Calculated properties

- Ba2GeBi2 [C2/m], (010) surface plane, 9.2 Å film: hybrid DFT (HSE06) electron affinity 3.11 eV
- Chevrel-phase Mo3Se4, Cd replacing Mo, 1 in 12: DFT-PBEsol substitution energy 1.88 eV
- Ga5NAs4 [Imm2], (100) surface, 3.8 Å film: DFT (LDA) electron affinity 3.73 eV
- Y2IrGa3 [P63/mmc], (10-10) surface, 14.1 Å film: mBEEF (remark: doubtful: it includes the strain energy of another functional's geometry) surface energy 1.15 J/m2
- 1T-TiS2, As replacing Ti, 1 in 9: HSE06+D3(BJ) (remark: doubtful: it includes the strain energy of another functional's geometry) substitution energy 4.92 eV
- intermetallic Sc2Cu2Zn3 [C2/m]: DFT-PBEsol density of states within about 0.4 eV of the Fermi level 0.596 states/eV per atom
- intermetallic Zr2FeIn [P4/mmm]: DFT (r2SCAN) (remark: doubtful: it relaxed to a cell whose proportions differ from the given one's by over 8%) lowest optical phonon at the zone centre (negative if imaginary) 100.8 cm⁻¹
- GaAl5As6 [C222]: evGW0@r2SCAN theoretical widest gap near the Fermi level 1.729 eV, theoretical gap between filled and empty levels 1.729 eV
- PtPdSeS3 [Cm]: rev-vdW-DF2 volume 20.5 Å³/atom
- Ti4Pt4GeSi3 [I-42m], neutral Pt on the Ti site (site 2 of 2), 24-atom cell, from the pure elements: optB86b-vdW (remark: doubtful: it includes the strain energy of another functional's geometry) defect formation energy 4.08 eV
- intermetallic Mg3RhPt2 [P-3m1], neutral Pt vacancy (site 2 of 3), 48-atom cell: rev-vdW-DF2 density of states within about 0.4 eV of the Fermi level 0.291 states/eV per atom
- K2ZnSi2O6 [C2221], S substituting for O (site 4 of 4), 1 in 24: DFT (r2SCAN) (remark: doubtful: the cell isn't fully relaxed) substitution energy 2.74 eV